{"compound": "CCHCHCC* on Al-terminated RuAl(100)", "method": "optB88-vdW//rev-vdW-DF2", "remark": "the same calculation in rev-vdW-DF2 missed its lab check", "ΔE_form (ref. CH4(g) and H2(g)) [eV]": 7.45}